According to DFT (PBEsol), the B_Si defect in β-Si3N4 (8.33% B-doped) (remark: doubtful: the moment doesn't fit the electron count, so bands are partly filled on this k-mesh) has a net spin moment of the cell of 0.778 μB and a largest spin moment on one atom of 0.138 μB.
At the r2SCAN+rVV10 level, the Bi_Mo defect (site 3 of 4) in Mo4S5SeTe2 in P3m1 (25% Bi-doped) (remark: doubtful) shows a net spin moment of the cell of 0.000 μB and a largest spin moment on one atom of 0.000 μB.
At the DFT-LDA level, the Si_Ga defect (site 4 of 4) in Ga4TeSe3 in P3m1 (25% Si-doped) (remark: doubtful) shows a net spin moment of the cell of 0.000 μB and a largest spin moment on one atom of 0.000 μB.
At the DFT (PBE) level, the neutral Va_Se defect (site 3 of 4) in TiHf3S4Se4 in P3m1 (supercell size: 48 atoms) shows a net spin moment of the cell of 2 μB and a largest spin moment on one atom of 0.724 μB.
At the DFT (PBE) level, the Ta_Zr defect in ZrO2 in P4_2/nmc (12.5% Ta-doped) shows a net spin moment of the cell of 0.911 μB and a largest spin moment on one atom of 0.568 μB.
According to DFT (PBEsol), the Sb_Cd defect (site 3 of 4) in Cd6SSe5 in R3 (1 out of 12) (remark: doubtful: the moment doesn't fit the electron count, so bands are partly filled on this k-mesh) has a net spin moment of the cell of 0.778 μB and a largest spin moment on one atom of 0.154 μB.
At the DFT (PBE) level, the Eu_In defect in luzonite-type Ga3InN4 (1 out of 4) shows a net spin moment of the cell of 6 μB and a largest spin moment on one atom of 6.054 μB.
According to PBE+D3, the Pb_Li defect (site 1 of 2) in Li4Ag3NaS4 in P-43m (12.5% Pb-doped) (remark: doubtful) has a net spin moment of the cell of 0.000 μB and a largest spin moment on one atom of 0.000 μB.
According to DFT (PBEsol), the neutral Va_Al defect (site 1 of 2) in Al2Ga3InN6 in P3m1 (supercell size: 36 atoms) (remark: doubtful: the moment doesn't fit the electron count, so bands are partly filled on this k-mesh) has a net spin moment of the cell of 2.838 μB and a largest spin moment on one atom of 0.441 μB.
At the PBE+D3(BJ) level, a neutral Pb-on-Te antisite (site 4 of 4) in kochkarite (PbBi4Te7) in P-3m1 (36-atom cell) (remark: doubtful) shows a net spin moment of the cell of 2 μB.
According to WC, the neutral S_i defect in CrCuS2 in R3m (supercell size: 28 atoms) has a net spin moment of the cell of 21 μB and a largest spin moment on one atom of 2.866 μB.
At the RPBE level, the neutral Va_Sc defect in InSc2N3 in P-3m1 (supercell size: 24 atoms) (remark: doubtful: the moment doesn't fit the electron count, so bands are partly filled on this k-mesh) shows a net spin moment of the cell of 1.461 μB and a largest spin moment on one atom of 0.249 μB.
According to PBE+D3(BJ), the neutral Va_Mg defect in MgSiO3 in C2/m (supercell size: 30 atoms) has a net spin moment of the cell of 2 μB and a largest spin moment on one atom of 0.582 μB.
At the DFT-LDA level, the Hg_K defect in AlKRb2F6 in Fm-3m (1 out of 4) shows a net spin moment of the cell of 1 μB and a largest spin moment on one atom of 0.481 μB.
At the r2SCAN+D3(BJ)-ATM level, a neutral In vacancy (site 2 of 3) in In3GaSe2S2 in P3m1 (under +1.5% of biaxial strain in the (0001) plane, 32-atom cell) (remark: doubtful: the moment doesn't fit the electron count, so bands are partly filled on this k-mesh) shows a net spin moment of the cell of 0.556 μB and a largest spin moment on one atom of 0.040 μB.
According to DFT (PBE), the neutral Va_Be defect in Be2RbBO3F2 in R32 (supercell size: 36 atoms) has a net spin moment of the cell of 2 μB and a largest spin moment on one atom of 0.315 μB.
According to mBJ, a neutral Si vacancy (site 8 of 9) in SnSi9 in Cm (30-atom cell) (remark: doubtful: the moment doesn't fit the electron count, so bands are partly filled on this k-mesh) has a net spin moment of the cell of 0.666 μB and a largest spin moment on one atom of 0.181 μB.
According to revPBE, the neutral Va_Ta defect (site 2 of 2) in Ta2AgLiO6 in R3 (supercell size: 40 atoms) has a net spin moment of the cell of 1 μB and a largest spin moment on one atom of 0.316 μB.
According to DFT-LDA, the neutral Va_In defect (6-fold site) in orthorhombic In2Ba2O5 (supercell size: 36 atoms) (remark: doubtful: the moment doesn't fit the electron count, so bands are partly filled on this k-mesh) has a net spin moment of the cell of 2.667 μB and a largest spin moment on one atom of 0.339 μB.
According to optB88-vdW, Mg substituting for Ga (site 2 of 2) in ScGa2AlO6 in R3 (1 in 8) has a net spin moment of the cell of 0.998 μB and a largest spin moment on one atom of 0.082 μB.
According to HSE06 hybrid DFT, the F_C defect in a sheet of C (1 out of 32) has a net spin moment of the cell of 1 μB and a largest spin moment on one atom of 0.197 μB.
At the vdW-DF-C09 level, the neutral Va_Si defect in diamond cubic Si in Fd-3m (supercell size: 32 atoms) (remark: doubtful: the moment doesn't fit the electron count, so bands are partly filled on this k-mesh) shows a net spin moment of the cell of 0.659 μB and a largest spin moment on one atom of 0.093 μB.
According to DFT (PBEsol), the neutral Va_Al defect in AlGaSc2O6 in R3 (supercell size: 40 atoms) has a net spin moment of the cell of 2.999 μB and a largest spin moment on one atom of 0.333 μB.
At the DFT (PBE) level, C substituting for N (site 4 of 4) in Si2GeN4 in P21/m (1 in 16) shows a net spin moment of the cell of 0.999 μB and a largest spin moment on one atom of 0.353 μB.
According to DFT-LDA, a neutral N interstitial in ScInGaN3 in Imm2 (under -2.4% of biaxial strain in the (001) plane ({001} on the underlying tetragonal axes), 30-atom cell) has a net spin moment of the cell of 1 μB and a largest spin moment on one atom of 0.351 μB.
According to DFT (PBE), the neutral Va_Si defect in HfGeSi4N8 in I-4 (supercell size: 28 atoms) has a net spin moment of the cell of 4 μB and a largest spin moment on one atom of 0.858 μB.
According to vdW-DF-C09, the neutral Va_N defect in Al3NPAs in Imm2 (supercell size: 30 atoms) (remark: doubtful: the moment doesn't fit the electron count, so bands are partly filled on this k-mesh) has a net spin moment of the cell of 0.858 μB and a largest spin moment on one atom of 0.101 μB.
At the DFT (PBE) level, the neutral Va_Fe defect in hercynite (Al2FeO4) (supercell size: 28 atoms) shows a net spin moment of the cell of 4.257 μB and a largest spin moment on one atom of 3.858 μB.
According to DFT (PBEsol), the neutral Va_Sc defect in AlScN2 in R-3m (supercell size: 28 atoms) (remark: doubtful: the moment doesn't fit the electron count, so bands are partly filled on this k-mesh) has a net spin moment of the cell of 0.533 μB and a largest spin moment on one atom of 0.068 μB.
At the PBE+D3 level, the neutral Bi_K defect in beta-BiKS2 (supercell size: 28 atoms) (remark: doubtful) shows a net spin moment of the cell of 0.251 μB and a largest spin moment on one atom of 0.080 μB.
At the r2SCAN meta-GGA level, the In_Pb defect (site 3 of 3) in Pb3ZnO4 in P4mm (8.33% In-doped) shows a net spin moment of the cell of 1.001 μB and a largest spin moment on one atom of 0.289 μB.
According to DFT (PBE), Bi substituting for Si (site 2 of 2) in SiO2 in I-4m2 (10% Bi) has a net spin moment of the cell of 1 μB and a largest spin moment on one atom of 0.248 μB.